polar o-HfO2 co-doped on the cation sublattice with Y (9.38%) and V (9.38%), zero stress, one Hf26Y3V3O64 SQS supercell, coherent switching path through the t-phase by HSE06 on r2SCAN+rVV10 geometries → theoretical band-gap energy (at the transition state) 3.62 eV
loss of H⁺ from [La(C2H3O2)(H2O)8]²⁺ to form [La(C2H3O2)(OH)(H2O)7]⁺ in aqueous solution, ligand, in any protonation state: acetate by PBE0-D3(BJ)/SMD//B3LYP-D4 with no outer waters and a literature proton hydration energy (remark: the same calculation in ωB97M-V/SMD missed its lab check; the method's mean absolute error on like measurements is 4.1 log units) → pKa (25 °C) 13.3
monoclinic HfO2, complex formed by Al substituting for Hf and W substituting for Hf, charge 0, spin 1/2, about C1 symmetry, nucleus: O with 1 W at 1.93 Å and 2 Hf at 2.16 Å, 1.93 Å from the atom with the most spin by HSE06 → ¹⁷O HFC principal value Aii (lowest in magnitude) 7.02 MHz, intermediate-magnitude principal value of the ¹⁷O hyperfine tensor -8.34 MHz, ¹⁷O A-tensor eigenvalue of largest magnitude 11.0 MHz, core-polarization contribution to the ¹⁷O isotropic hyperfine coupling constant 1.29 MHz
reaction H2* → 2 H* on Ru(10-15) precovered with 1.8 chd per nm², 1.69 nm² cell, chd: 1,3-cyclohexadiene by r2SCAN+rVV10//rev-vdW-DF2 (remark: the same calculation in rev-vdW-DF2 missed its lab check on clean surfaces' barriers; an adsorbed state may be short-lived; it may split as it lands) → activation energy from the adsorbed reactant 0.00 eV
α-BeO, complex formed by B substituting for Be and F substituting for O, charge -2, atom: B with 1 O at 1.46 Å and 4 Be at 1.90 to 2.02 Å, part of the defect by r2SCAN → net Bader charge on B in the ground state -0.68 e
H2O adsorbed on Ru/Si-terminated CsCl-type RuSi(110) precovered with 14.4 Si per nm², 0.97 nm² cell by r2SCAN+rVV10//rev-vdW-DF2 (remark: the same calculation in rev-vdW-DF2 missed its lab check on clean surfaces) → adsorbate binding energy (negative = attractive) -0.22 eV
polar o-Hf0.5Zr0.5O2 co-doped on the cation sublattice with Y (3.12%) and P (3.12%), stress-free, one Hf15Zr15YPO64 SQS, homogeneous ferroelectric reversal, oxygen shifting across the cation planes via the Pbcm phase by r2SCAN+rVV10 (remark: this method missed its lab check; real films switch at far lower fields) → intrinsic coercive field from max. dE/dP along the path, forward switching 34.6 MV/cm, backward intrinsic coercive field (maximum-slope estimate from the switching path) 37.5 MV/cm
baddeleyite (ZrO2), complex formed by N substituting for O and N substituting for O, charge +1, at a 3-fold site of O, C1 symmetry, local vibrational mode: the only one, mainly a stretch of N-N by PBEsol at r2SCAN's lattice (remark: its lab check passed, but had no case like this) → wave number within the harmonic approximation 1168 cm-1
alpha-Al2O3 [R-3c], Ru on Al's site, charge +1, spin 1, about C1 symmetry, nucleus: Ru with 6 O at 1.93 to 1.99 Å, part of the defect and with the most spin by DD-PBE0 on HSE06 geometries → spin-up minus spin-down electron count in the atom's Voronoi cell 1.598 electrons
2H-MoS2 [P6_3/mmc, no. 194], C substituting for S, 2H stacking, experimental cell dimensions, defect charge -1, trigonal C3v configuration by r2SCAN → average distance between the defect C atom and 3 neighboring Mo atoms 2.043 Å, net integrated spin magnetization 1 μ_B
ordered Hf0.5Zr0.5O2 [Pc, no. 7], complex formed by Ga substituting for Hf and N substituting for O, polar orthorhombic phase, Hf and Zr in alternate (001) planes, charge +1, spin 1/2, on the O site with 2 Hf and 1 Zr at a mean 2.11 Å, about C1 symmetry, nucleus: Ga with 4 O at 1.86 to 2.15 Å and 1 N at 1.92 Å, part of the defect, 1.92 Å from the atom with the most spin by HSE06 (remark: the isotropic part lacks core polarization) → isotropic hf interaction constant a of ⁶⁹Ga -161 MHz, b(⁶⁹Ga) (axial hf term, A∥ = a + 2b) 3.11 MHz
indium phosphide InP [F-43m, no. 216], germanium on the phosphorus sublattice at the In-core 90° Shockley partial dislocation, Burgers vector 1/6⟨112⟩, line along ⟨110⟩, glide plane (111), core structure: glide set, with the double-period reconstruction, one defect per 16.7 Å of line by HSE06 on r2SCAN geometries (remark: not checked against measurements) → stable q (core site, EF 64% of the way from VBM to CBM) 1 e, ground-state charge of the defect in bulk material away from the dislocation, Fermi level 64% of the gap above the valence band edge -1 e, bulk defect level (0/-1) above Ev 0.22 eV
argutite (GeO2), Zn substituting for Ge, q = +1, S = 3/2, ~C_2h by HSE06 → integrated spin density summed over all Ge sites -0.06 electrons, integrated spin density summed over all O sites 2.89 electrons, integrated spin density summed over all Zn sites 0.17 electrons
an O vacancy near the interface of HfO2/SiO2 on Si(001) (model 2), 0.3 Å into the amorphous HfO2 from interface 3, the second interface of SiO2 with HfO2, at a site bonded to 3 Hf by HSE06 (remark: one site in one model; one charge is only metastable; the defect moves or rebonds away from this site; not converged with the cell's size; a lower structure may be missing; this method missed its lab check) → ε(+2/+1) − E_VBM, Si 3.12 eV, EC − Et (+2/+1, Si) -1.99 eV, trap energy ET − EV for the +2/+1 transition, with respect to the a-HfO2 valence band 5.89 eV, depth of the (+2/+1) defect level below the conduction band edge of amorphous HfO2 -0.33 eV, trap energy ET − EV for the +2/+1 transition, with respect to the a-SiO2 valence band 6.70 eV, depth of the (+2/+1) defect level below the conduction band edge of amorphous SiO2 0.77 eV
amorphous In-Ga-O with In:Ga = 2:1, In atom (bonded to 6 O at 2.09 to 2.25 Å), no defects, quench #6 by HSE06 on r2SCAN geometries (remark: such values missed their lab check, which had only other elements; a learned potential made the glass) → ¹¹⁵In quadrupolar coupling constant C_Q -218 MHz
hydroxylated anatase TiO2(001), with 4.7 terminal OH per nm², Ti atom (in C7H11NTi; bonded to N and 5 C, and to 2 O of the surface) of the adsorbed product of the step O-H* + O-Ti(C5H5)(NMe2)2* → (O)2Ti(C5H5)(NMe2)* + HNMe2 (earlier: TiCp(NMe2)3 binds at O-H and loses NMe2 as HNMe2), coverage 0.78 per nm² by r2SCAN ΔSCF on r2SCAN+rVV10 geometries (remark: its lab check passed, but had no case like this; the real surface's full reconstruction is left out; its calibration, in a metal, may not carry over; the product may have lower forms; less sure for a transition metal in a compound) → BE(Ti 2p3/2) relative to E_vac of the surface prior to adsorption (single-line experimental calibration) 461.91 eV